We ran PBEsol on Si: silicon with 1 B added and 3 Si removed, in charge state −1, structure 15a187 and found that its energy from the start is -0.88 eV.